First-principles data

compound & space group & method & result & measured \\
\hline
Mg8Ti3TaCO7N4 & P63mc & r2SCAN & ρ$_{calc}$ 5.07 g/cm3; energy relative to the most stable decomposition products 20 meV/atom; cohesive energy of the solid 5.80 eV atom⁻¹; D(E$_F$) 0.10 per eV per atom & - \\
tetragonal intermetallic Dy$_2$Pt$_2$In & P4/mbm, #127 & r2SCAN & ρ$_{calc}$ 12.68 g/cm3; D(E$_F$) 0.57 per eV per atom & - \\
orthorhombic YGe$_3$ (yttrium germanide) & Cmmm, #65 & r2SCAN & ρ$_{calc}$ 6.15 g/cm3; energy relative to the most stable decomposition products 46 meV/atom; cohesive energy of the solid 4.41 eV atom⁻¹; D(E$_F$) 0.27 per eV per atom & - \\
orthorhombic K$_2$GeTe$_4$ & Pnma, #62 & r2SCAN & ρ$_{calc}$ 4.28 g/cm3; energy relative to the most stable decomposition products 15 meV/atom; cohesive energy of the solid 2.75 eV atom⁻¹ & K2GeTe4 (monoclinic): density = 4.23 g/cm³ (directly measured) \\
cubic Ag$_7$AsSe$_2$S$_4$ & P2$_1$3, #198 & r2SCAN & ρ$_{calc}$ 6.14 g/cm3; energy relative to the most stable decomposition products -5 meV/atom; cohesive energy of the solid 3.00 eV atom⁻¹ & - \\
tetragonal intermetallic TiTa$_5$Re$_4$ & P4/mmm, #123 & r2SCAN & ρ$_{calc}$ 17.33 g/cm3; energy relative to the most stable decomposition products -3 meV/atom; cohesive energy of the solid 7.83 eV atom⁻¹; D(E$_F$) 0.32 per eV per atom & - \\
orthorhombic ScTiB$_4$ (scandium titanium boride) & Pmmm, #47 & r2SCAN & ρ$_{calc}$ 4.07 g/cm3; energy relative to the most stable decomposition products 17 meV/atom; cohesive energy of the solid 6.56 eV atom⁻¹; D(E$_F$) 0.22 per eV per atom & - \\
hexagonal Si$_2$BO$_4$N & P6$_3$/m, #176 & r²SCAN+rVV10 & ρ$_{calc}$ 1.82 g/cm3; energy relative to the most stable decomposition products 94 meV/atom; cohesive energy of the solid 6.57 eV atom⁻¹ & - \\